Calculated properties

## cubic Al1 Rh1 in Pm-3m, no. 221, freestanding (110) thin film (t = 1.05 nm), 5 layers of atoms, upper face decorated with ordered hydrogen adatoms at an areal density of 8 nm⁻²
r2SCAN results
perpendicular offset Δz of H above the highest-lying atom of the film: 0.99 Å
closest contact distance from adsorbed hydrogen to any rhodium atom: 1.85 Å
closest contact distance from adsorbed hydrogen to any aluminum atom: 2.01 Å